First-principles data

Q: What does DFT (r2SCAN) give for tetragonal Nb3Mo5 in P4/mmm?
A: The G-modulus is 100 GPa and the tensile modulus is 262 GPa.

Task: estimate the DFT (r2SCAN) result for rhombohedral Ti3MnCo4 (11-20) in R-3m.
Answer: E_vac − EF 4.43 eV

Task: estimate the DFT (r2SCAN) result for the (111) surface of Li2CuCoO4 in P2/m (remark: on (111), next to Co and O).
Answer: dissociative adsorption barrier of gas-phase H2 (r2SCAN) 0.22 eV, activation barrier Ea for H2(ads) dissociation calculated with the r2SCAN functional 0.33 eV, transition-state energy ETS for dissociative adsorption of H2 (r²SCAN) 0.22 eV and r²SCAN co-adsorption energy of adjacent H2 fragments -0.69 eV

Q: What does DFT (r2SCAN) give for orthorhombic Fe2GaAl in Pmmm?
A: The largest local moment is 2.57 Bohr magnetons, the saturation magnetization is 0.00 T, the magnitude of the spin polarization at the Fermi level is 0.00 % and the min(E_non-FM) − EFM is -31 meV per magnetic atom.

Task: estimate the the study of a defect (r2SCAN, against HSE06's band edges) result for N vacancy in wurtzite InN in P63mc.
Answer: formation energy of the defect with the Fermi level at mid-gap, under growth conditions that favour it 0.27 eV

Task: estimate the DFT (r2SCAN) result for YSGG garnet.
Answer: magnetic moment 0.00 μB per atom

Task: estimate the an optimally tuned hybrid with spin-orbit coupling result for orthorhombic WMoO6 in Amm2.
Answer: theoretical VBM–CBM gap 3.01 eV

Q: What does r2SCAN+rVV10 give for CaTl2Bi in P4/mmm?
A: The theoretical VBM–CBM gap is 0.00 eV.

Task: estimate the r2SCAN+rVV10 result for monoclinic RuIn15Sb8P8 in C2.
Answer: formation energy from the elements -0.20 eV per atom

Task: estimate the DFT (r2SCAN) result for Rh6CuGa5 in Cmmm.
Answer: crystal density 10.68 g/cc, energy above the convex hull of competing phases -14 meV per atom, crystal binding energy relative to isolated atoms 4.90 eV per atom and DOS at EF 0.24 per eV per atom

Q: What does DFT (r2SCAN+U) give for jacobsite (manganese ferrite) (start: r²SCAN+U)?
A: The band gap of the r2SCAN+U starting point for G0W0 is 0.89 eV.

Q: What does DFT (r2SCAN) give for cubic Nb6RuZn (321) in Pm-3?
A: The E_vac − EF is 3.81 eV.